r²SCAN+rVV10 predicts that the band of the antisymmetric deformation of CH3 bonded to N (mixed with the umbrella of CH3 bonded to N; the lower in wavenumber of 2 such; one mode per cell) at the reacting site after the step Ti(NMe2)4 → Ti(NMe2)3* + NMe2* on clean Ir(111) (supercell cross-section 1.0 nm²) (remark: the product may have lower forms) has a participation of the named motion in the band of 73 %. HISS predicts that Mn on the Zr site in monoclinic zirconia (μ_tot(q = +2) = 1 μB, μ_tot(q = +1) = 2 μB) (remark: the spin is unsure; may be a broken-symmetry spin state; the host also self-traps holes; such barriers missed their lab check, and real ones can be far lower) has an E_b,p (classical, CC diagram, q = +1 before capture) of 0.04 eV and a ΔE_b for h⁺ capture (Marcus), initial charge state +1 of 0.04 eV. HISS predicts that a defect pair of Zn on the Ga site and the H interstitial in monoclinic gallium oxide (4-coordinate Ga site, mean Ga–O bond length 1.84 Å, spin-only moments 1 μB (charge +1) and 0 μB (charge 0)) (remark: such values missed their lab check) has a vertical photoluminescence energy for electron capture at charge +1 of 2.67 eV. LC-ωPBE-D3(BJ)/SMD//B3LYP-D4 gives aqueous-phase scission of the silicon–nitrogen bond in SiF3-N(CH3)2 (a molecular model for SiCN) by HF (microsolvated by 3 extra waters, 1 mol/L etchant, associative route) (remark: this method missed its lab check; the change with temperature is unreliable; rough, as its top isn't a saddle; ωB97M-V's Si-N barriers are far below those from measured etch rates) a log10 of the Eyring rate constant per bond (s⁻¹) at 80 °C and 1 M etchant of 3.4. rev-vdW-DF2//r²SCAN+rVV10 predicts that the ligand transfer F* + Si(CH3)4 → CH3* + SiF(CH3)3, which hands CH3 to a top Ga atom (originally bonded to 3 N and 3 F) on F-covered GaN(0001) having three F atoms for each four uppermost Ga (1.40 nm^2 surface supercell) (remark: not checked against measurements; other bonds change too; the polar slab has an unscreened field) has a reaction energy at infinite separation of both reactants and products of -0.76 eV and a desorption energy of the product molecule of 0.58 eV. PBEsol on HSE06 geometries predicts that a defect pair of Al on the Hf site and Ga on the Hf site in HZO in Pc, no. 7 (polar orthorhombic phase, Hf and Zr in alternate (001) planes, charge -1, spin 1/2, about C1 symmetry, nucleus: Ga with 4 O at 1.90 to 1.96 Å, part of the defect, 2.76 Å from the atom with the most spin) (remark: this charge is never the stable one) has an e²qQ/h for ⁶⁹Ga of 22.7 MHz and a Voronoi spin population of the atom of -0.001 electrons. ωB97M-V//ωB97X-D3(BJ) predicts that the product complex of the gas-phase ligand exchange Hf(CH3O)4 + Zn(C2H5)2 → Hf(C2H5)(CH3O)3 + Zn(C2H5)(CH3O) (singlet) (remark: not checked against measurements) has a H_rel (298 K, separated reactants as zero) of -59.1 kJ/mol. r2SCAN meta-GGA predicts that a defect pair of Si on the La site and Si on the La site in hexagonal lanthanum oxide in P-3m1, no. 164 (in the q = 0 charge state) has a QTAIM charge of a single O atom 1.5 Å away from the defect centre of -1.52 e, a QTAIM charge of a single O atom 2.0 Å away from the defect centre of -1.54 e, an O Bader charge averaged over 2 atoms located 2.3 Å from the center of the defect of -1.54 e, an O Bader charge averaged over 2 atoms located 3.2 Å from the center of the defect of -1.56 e, a La Bader charge averaged over 2 atoms located 3.4 Å from the center of the defect of 2.10 e and a QTAIM charge of a single O atom 3.5 Å away from the defect centre of -1.39 e. HSE06 on r²SCAN+rVV10 geometries gives polar orthorhombic (Pca21) HfO2 with Lu on 6.25% of the cation sites and compensating vacancies on 1.56% of the O sites ((111) film, equibiaxial strain 0%, one SQS realization (Hf30Lu2O63), lowest unconstrained path found for polarization switching in 32 f.u.) a calculated energy gap (at the transition state) of 5.1 eV. r²SCAN ΔSCF gives an O atom (neighbours Ga at 1.97 Å (which has 4 O), Zn at 1.97 Å (4 O), Zn at 2.10 Å (4 O), Zn at 2.11 Å (4 O); 3.89 Å from the defect) at an O vacancy (charge 0; the missing O was bonded to 3 Ga; nearest metals Ga at 1.6 Å, Ga at 1.7 Å, Zn at 3.4 Å, Zn at 3.4 Å and Ga at 3.5 Å) in amorphous oxide of Ga and Zn in the atomic ratio 2:1 (remark: not checked against measurements; a learned potential made the glass; includes a lasting rearrangement of the glass) a core-electron binding energy shift ΔCEBE of O 1s from the O mean in the defect-free film of 0.34 eV. HSE06 hybrid DFT predicts that Ca on Al's site next to Ge on Al's site in wurtzite AlN in P63mc (charge -1, spin 1/2, about C1 symmetry, nucleus: N with 3 Al at 1.88 to 1.90 Å and 1 Ge at 2.00 Å, 2.0 Å from the atom with the most spin) (remark: this charge is never the stable one) has a p-orbital spin population in the atom's PAW sphere of 0.083 electrons. rev-vdW-DF2 with HSE06 band edges gives Nb on the Pb site in tetragonal perovskite lead titanate (using elemental reference phases for the atomic chemical potentials) (remark: not checked against measurements) a defect formation energy at mid-gap of -2.05 eV and a defect charge state q (E_F at midgap) of 3 e. HISS + transition-state theory with r²SCAN prefactors predicts that H_i in a-In-W-O (In:W = 14:1) (simulation cell of 156 atoms, sample ID 3) (remark: a learned potential made the glass; the activation energy is too high, to judge by measurements on In-Ga-Zn oxides) has a log₁₀(D / cm² s⁻¹) in charge state +1 at 100 °C of -21.0, a log₁₀(D / cm² s⁻¹) in charge state +1 at 200 °C of -16.9, a log₁₀(D / cm² s⁻¹) in charge state +1 at 300 °C of -14.2 and a log₁₀(D / cm² s⁻¹) in charge state +1 at 400 °C of -12.3. LAK on r²SCAN geometries gives bulk GaP (F-43m) in which 3.12% of the gallium sites are occupied by tin (impurity density 7.7×10²⁰ cm⁻³) (neutral dopants arranged periodically, fixed undoped r2SCAN cell, without spin-orbit interaction) (remark: the same calculation in HSE06 missed its lab check) a calculated band gap change of the undoped host at the same electron concentration in a jellium background of 0.000 eV. r2SCAN meta-GGA gives an O atom (bonded to 2 In and 1 Zn; to 3 In and 1 Zn without the defect; 3.31 Å from the defect) at an O vacancy (charge +2; the missing O was bonded to 2 In and 1 Zn; nearest metals In at 2.4 Å, Zn at 2.5 Å, In at 2.6 Å, In at 3.3 Å and In at 3.6 Å) in amorphous InGaZnO_x (In/Ga/Zn molar ratio 10/1/1) (remark: not checked against measurements; a learned potential made the glass; the structure isn't a minimum in HSE06; includes a lasting rearrangement of the glass; without the cell's charged background, about 0.2 eV higher per unit of positive charge; with the core hole its sign may differ) a ΔE_B(O 1s, initial state) with respect to the pristine-film O average of -0.04 eV and a ΔE_B(O 1s, initial state) with respect to the same site in the defect-free cell of -0.50 eV. r2SCAN meta-GGA gives F on O's site next to a vacancy of Ge in α-quartz GeO2 in P3121 (charge -3, atom: Ge with 1 F at 1.72 Å and 3 O at 1.74 to 1.75 Å, 1.7 Å from the defect) a net Bader charge on Ge in the ground state of 2.56 e and a defect-induced change in the Bader charge on germanium of 0.04 e.